| crystal | space group | functional | real permittivity ε′ at 633 nm | ε2 at 633 nm |
|---|---|---|---|---|
| Mg2Pd3Al2 | R-3m | r2SCAN | -15 | 13 |
| Ti₃NbC₂As₂ | P3m1 | r2SCAN | 3.4 | 18 |